Simulation summary

| Crystal | Symmetry | Case | Theory | Calculated smallest direct gap [eV] |
|---|---|---|---|---|
| ordered SrTe₀.₇₅S₀.₂₅ | Pm3̄m, No. 221 | under uniaxial strain of +2% in the [001] direction, other dimensions fixed | DFT (LDA) | 1.625 |